Computed values

the reactant complex of the gas-phase reaction Mo(cyclo[CH2CHCHCHCHCHCH])(CO)2 + B(OH)(OSiH3)2 → MoH(cyclo[CH2CHCHCHCHCHCH])(OB(OSiH3)2)(CO)2, singlet; second reactant: a molecular model of boron's hydroxyl; surface modeled: silica by PBE0-D3(BJ)//ωB97X-D3(BJ) (remark: not checked against measurements) -> enthalpy at 298 K relative to the separated reactants -120.0 kJ/mol
gas-phase adduct of GaF3 with HCl preceding protonolysis to GaClF2 and HF, spin singlet by ωB97M-V//ωB97X-D3(BJ) (remark: not checked against measurements) -> enthalpy at 298 K relative to the separated reactants -45.3 kJ/mol
reactant complex of the gas-phase abstraction Pt(CH3)2(cod) + CH3 → Pt(CH2)(CH3)(cod) + CH4, doublet; cod: 1,5-cyclooctadiene by r²SCAN-D4//ωB97X-D3(BJ) (remark: not checked against measurements) -> enthalpy at 298 K relative to the separated reactants -29.1 kJ/mol
reactant complex of the gas-phase abstraction Ru(cymene)(chd) + H → Ru(cyclo[C(CH(CH2)(CH3))CHCHC(CH3)CHCH])(chd) + H2, doublet; chd: 1,3-cyclohexadiene, cymene: p-cymene by r²SCAN-D4//ωB97X-D3(BJ) (remark: not checked against measurements) -> enthalpy at 298 K relative to the separated reactants -93.3 kJ/mol
pre-reaction complex of the gas-phase oxidative addition RhCl(PF3)2 + HCl → RhHCl2(PF3)2, spin singlet by PW6B95-D3(BJ)//ωB97X-D3(BJ) (remark: not checked against measurements) -> enthalpy at 298 K relative to the separated reactants -72.2 kJ/mol
product complex of the gas-phase oxygen transfer RhCp + N2O → RhOCp + N2, 2S+1 = 3 by PBE0-D3(BJ)//ωB97X-D3(BJ) (remark: not checked against measurements) -> enthalpy at 298 K relative to the separated reactants -220.2 kJ/mol
gas-phase ligand-exchange intermediate (reactants NbF5 + AlH3, products NbHF4 + AlH2F), singlet, with both the reactant and the product bonds by PBE0-D3(BJ)//ωB97X-D3(BJ) (remark: not checked against measurements) -> enthalpy at 298 K relative to the separated reactants -120.2 kJ/mol
reactant complex of the gas-phase insertion Pt(CH3)2(cod) + SiF2 → Pt(SiF2CH3)(CH3)(cod), singlet; cod: 1,5-cyclooctadiene by PBE0-D3(BJ)//ωB97X-D3(BJ) (remark: not checked against measurements) -> enthalpy at 298 K relative to the separated reactants -58.6 kJ/mol
pre-reaction complex for the gas-phase abstraction reaction AlH(CH3)2 + Cl → Al(CH3)2 + HCl, 2S+1 = 2 by r²SCAN-D4//ωB97X-D3(BJ) (remark: not checked against measurements) -> enthalpy at 298 K relative to the separated reactants -218.2 kJ/mol
precursor complex in the gas-phase ligand metathesis of SiCl(CH3)3 with AlH3 giving SiHCl(CH3)2 and AlH2(CH3), spin singlet by ωB97M-V//ωB97X-D3(BJ) (remark: not checked against measurements) -> enthalpy at 298 K relative to the separated reactants -45.9 kJ/mol
product complex of the gas-phase reaction Si(CH3)3(N(CH3)2) + Si(O)(OSiH3)3 → Si(CH3)3(N(CH2)(CH3)) + Si(OH)(OSiH3)3, doublet; second reactant: a molecular model of a non-bridging oxygen, which is an Si-O radical; surface modeled: silica by r²SCAN-D4//ωB97X-D3(BJ) (remark: not checked against measurements) -> enthalpy at 298 K relative to the separated reactants -175.0 kJ/mol
reactant complex of the gas-phase abstraction Ni(EtCp)2 + OH → Ni(cyclo[C(CHCH3)CHCHCHCH])(EtCp) + H2O, 2S+1 = 2 by r²SCAN-D4//ωB97X-D3(BJ) (remark: not checked against measurements) -> enthalpy at 298 K relative to the separated reactants -148.9 kJ/mol
complex of InHCl2 with Al(CH3)2Cl formed when InCl3 and AlH(CH3)2 exchange ligands in the gas phase, spin singlet by PW6B95-D3(BJ)//ωB97X-D3(BJ) (remark: not checked against measurements) -> enthalpy at 298 K relative to the separated reactants -209.0 kJ/mol
the reactant complex of the gas-phase addition WO2Cl2 + NH3 → WO(NH2)(OH)Cl2, singlet by PBE0-D3(BJ)//ωB97X-D3(BJ) (remark: not checked against measurements) -> enthalpy at 298 K relative to the separated reactants -81.6 kJ/mol
an intermediate of the gas-phase ligand exchange RhCp(CO)2 + AlH3 → RhH(CO)2 + AlH2Cp, singlet, with both the old and the new bonds, off the path by PBE0-D3(BJ)//ωB97X-D3(BJ) (remark: not checked against measurements) -> enthalpy at 298 K relative to the separated reactants -63.3 kJ/mol
intermediate of the gas-phase ligand exchange Ru(Me-amd)2(CO)2 + AlH3 → RuH(Me-amd)(CO)2 + AlH2(Me-amd), singlet, with both the old and the new bonds; Me-amd: N,N'-dimethylacetamidinate by PBE0-D3(BJ)//ωB97X-D3(BJ) (remark: not checked against measurements) -> enthalpy at 298 K relative to the separated reactants -219.2 kJ/mol
complex of Ta(CH3)4Cl with Al(CH3)2Cl formed when Ta(CH3)3Cl2 and Al(CH3)3 exchange ligands in the gas phase, spin singlet by r²SCAN-D4//ωB97X-D3(BJ) (remark: not checked against measurements) -> enthalpy at 298 K relative to the separated reactants -57.2 kJ/mol
pre-reaction complex of the gas-phase protolysis TiCl4 + CH3CH(CH3)OH → Ti(CH3CH(CH3)O)Cl3 + HCl, spin singlet by PW6B95-D3(BJ)//ωB97X-D3(BJ) (remark: not checked against measurements) -> enthalpy at 298 K relative to the separated reactants -53.6 kJ/mol
reactant complex of the gas-phase abstraction Si(CH3)3(N(CH3)2) + OH → Si(CH3)3(N(CH2)(CH3)) + H2O, 2S+1 = 2 by ωB97M-V//ωB97X-D3(BJ) (remark: not checked against measurements) -> enthalpy at 298 K relative to the separated reactants -33.7 kJ/mol
entrance-channel complex of Si(CH3)3(OCH3)(g) + B(OH)(OSiH3)2(g) → Si(CH3)3(OB(OSiH3)2)(g) + CH3OH(g), singlet; second reactant: a molecular model of boron's hydroxyl; surface modeled: silica by r²SCAN-D4//ωB97X-D3(BJ) (remark: not checked against measurements) -> enthalpy at 298 K relative to the separated reactants -35.4 kJ/mol
reactant complex of the gas-phase oxidative addition Ru(dmbd)(CO)2 + CH3OH → RuH(CH3O)(dmbd)(CO)2, singlet; dmbd: 2,3-dimethylbutadiene by PBE0-D3(BJ)//ωB97X-D3(BJ) (remark: not checked against measurements) -> enthalpy at 298 K relative to the separated reactants -62.8 kJ/mol
product complex of the gas-phase ligand exchange Rh(C2H4)2(acac) + BH3 → RhH(C2H4)2 + BH2OC(CH3)(CHC(CH3)(O)), singlet; acac: acetylacetonate by r²SCAN-D4//ωB97X-D3(BJ) (remark: not checked against measurements) -> enthalpy at 298 K relative to the separated reactants -123.9 kJ/mol
the product complex of the gas-phase reaction Al(CH3CH(CH3)O)(CH3)2 + Si(OCH3)(OSiH3)3 → Al(CH3CH(CH3)O)(CH3O)(CH3) + Si(CH3)(OSiH3)3, singlet; second reactant: a molecular model of a methoxy group; surface modeled: silica by ωB97M-V//ωB97X-D3(BJ) (remark: not checked against measurements) -> enthalpy at 298 K relative to the separated reactants -133.9 kJ/mol
pre-reaction complex for the gas-phase abstraction reaction MoBr4 + H → MoBr3 + HBr, quartet state by PW6B95-D3(BJ)//ωB97X-D3(BJ) (remark: not checked against measurements) -> enthalpy at 298 K relative to the separated reactants -36.3 kJ/mol
an intermediate of the gas-phase ligand exchange WOF4 + BH3 → WH(O)F3 + BH2F, singlet, with both the old and the new bonds by PW6B95-D3(BJ)//ωB97X-D3(BJ) (ωB97X-V for some structures) (remark: not checked against measurements) -> enthalpy at 298 K relative to the separated reactants -51.0 kJ/mol
intermediate species in the gas-phase formation of Sc(SiClF2)Cl2 from ScCl3 and SiF2 via insertion, singlet, with both the reactant and the product bonds by PW6B95-D3(BJ)//ωB97X-D3(BJ) (remark: not checked against measurements) -> enthalpy at 298 K relative to the separated reactants -103.7 kJ/mol
complex of SnHCl3 with AlH2Cl formed when SnCl4 and AlH3 exchange ligands in the gas phase, spin singlet by PBE0-D3(BJ)//ωB97X-D3(BJ) (remark: not checked against measurements) -> enthalpy at 298 K relative to the separated reactants -143.4 kJ/mol
reactant complex of the gas-phase ligand exchange Ru(dmpd)2 + AlH3 → RuH(dmpd) + AlH2(dmpd), singlet; dmpd: 2,4-dimethylpentadienyl by PW6B95-D3(BJ)//ωB97X-D3(BJ) (remark: not checked against measurements) -> enthalpy at 298 K relative to the separated reactants -62.3 kJ/mol
reactant complex of the gas-phase ligand exchange Cu(acac)2 + SiH2Cl2 → Cu(acac)Cl + SiH2ClOC(CH3)(CHC(CH3)(O)), doublet; acac: acetylacetonate by ωB97M-V//ωB97X-D3(BJ) (remark: not checked against measurements) -> enthalpy at 298 K relative to the separated reactants -26.8 kJ/mol
complex of NbCl4I with AlClI2 formed when NbCl5 and AlI3 exchange ligands in the gas phase, spin singlet by r²SCAN-D4//ωB97X-D3(BJ) (remark: not checked against measurements) -> enthalpy at 298 K relative to the separated reactants -83.4 kJ/mol
the product complex of the gas-phase ligand exchange Rh(Me-amd)(CO)2 + AlH3 → RhH(CO)2 + AlH2(Me-amd), singlet; Me-amd: N,N'-dimethylacetamidinate by PW6B95-D3(BJ)//ωB97X-D3(BJ) (remark: not checked against measurements) -> enthalpy at 298 K relative to the separated reactants -251.8 kJ/mol
RuOF4···H2O reactant complex on the gas-phase addition pathway to Ru(OH)2F4, spin singlet by r²SCAN-D4//ωB97X-D3(BJ) (ωB97X-V for some structures) (remark: not checked against measurements) -> enthalpy at 298 K relative to the separated reactants -52.1 kJ/mol